- NaAgGeS3 (space group P21): PBE (remark: doubtful: the cell and its end members may not have kept one structure) excess enthalpy over a mechanical mixture of Cmc21 Ag2GeS3 and Cmc21 Na2GeS3 0.357 meV per atom
- NaAg3Ge2S6 (space group P1): PBEsol (remark: doubtful: it includes the strain energy of another functional's geometry) excess enthalpy over a mechanical mixture of Cmc21 Ag2GeS3 and Cmc21 Na2GeS3 6.764 meV per atom
- Na3AgGe2S6 (space group P1): MACE-MPA-0 (machine-learned potential) (remark: doubtful: the cell and its end members may not have kept one structure) excess enthalpy over a mechanical mixture of Cmc21 Ag2GeS3 and Cmc21 Na2GeS3 6.187 meV per atom